Calculations on RbNaY2Te4 [R-3m, #166] with r2SCAN meta-GGA yield a net magnetization of 0.00 μB/atom.
Calculations on InCl [Cmcm] with G0W0 with the Wannier-Mott model (from r2SCAN) (remark: with the Wannier-Mott model standing in for that equation, estimated for the indirect exciton, with the direct one at 2.18 eV) yield a computed optical band gap (G0W0-BSE) of 2.06 eV.
Calculations on Li2ZnCl4 [Fd-3m] with HSE06 hybrid DFT yield a computed E_gap of 5.82 eV.
Calculations on Mg7Fe4O8(OH)10 [P3m1, #156] with r2SCAN+rVV10 (remark: the magnetic order is undecided) yield a maximum local magnetic moment of 3.87 Bohr magnetons, a volume magnetization μ0M of 0.17 T and a ferromagnetic stabilization energy relative to the lowest competing magnetic order of -107 meV per magnetic atom.